[r2SCAN] NbTiB₄ [Immm]: formation energy from the elements = -1.0 eV/atom
[r2SCAN] CaNiC2 [P4/mmm]: formation energy from the elements = -0.1 eV/atom